Calculated properties

With PET-OMat-S (machine-learned potential), we obtain for CuAuCdGeS3Te in P1, #1 a ΔE_f of -0.3 eV/atom.

Calculations on Hf3Pd3Cu2AuIn3 in Imm2, #44 with vdW-DF2 yield an average volume per atom of 19 Å³ per atom.

With GGA-PBEsol, we obtain for Rh5Sn in Cmmm (remark: doubtful: it relaxed to a cell whose proportions differ from the given one's by over 8%) an average volume per atom of 14 Å³ per atom.

With HSE06, we obtain for V2CIn in P6_3/mmc, #194 (remark: without LO-TO splitting) a top zone-centre optical mode of 683 cm-1.

Calculations on Ti2RuSi2 in P4/mbm, #127 with PET-OMat-S (machine-learned potential) yield a C44 of 105.9 GPa, a Poisson's ratio ν_H in the Hill approximation of 0.264, a polycrystalline longitudinal elastic wave velocity v_l of 7.161 km/s, an isotropic aggregate V_S of 4.054 km/s and a Debye characteristic temperature from elastic data of 548.0 K.

Calculations on CuSc4AlTe8 in P-42m, #111 with r²SCAN yield a CBM effective mass of 0.71 m₀.

With GGA-PBEsol, we obtain for Mg2Hg4Se5S in Cm, #8 a ΔE_f of -0.5 eV/atom.

With optB88-vdW, we obtain for Pt2AuAl in P4/mmm, #123 an average volume per atom of 16 Å³ per atom.

With TM, we obtain for Sr2Ir2AlSi in P4mm, #99 (biaxially strained by -3% in the (001) plane) a density of states within about 0.2 eV of the Fermi energy of 0.663 states/eV per atom, a ΔE vs. the undeformed cell of 24.69 meV/atom and a direction-averaged in-plane stress σ_ip (positive for tension) of -5.394 GPa.

Calculations on HgZn3S3Te in R3m (+0.8% uniaxial strain along [1-100]) with HSE06 yield an average volume per atom of 23 Å³ per atom.

With r²SCAN, we obtain for Ti2MoC2 in Cm, #8 an average volume per atom of 12 Å³ per atom.

Calculations on HfPt2S6 in C2/m with LDA (remark: doubtful) yield a CBM effective mass of 0.77 m₀.